Computed values

Within rev-vdW-DF2, C2H5 on EtCp-precovered Rh(111) (1.9 EtCp/nm²) (cell cross-section 1.57 nm^2) is found to have a net QTAIM charge on the adsorbate of -0.16 e, a change in surface work function after adsorption of 0.03 eV and a wavenumber of the stiffest harmonic adsorbate mode of 2964 cm^-1.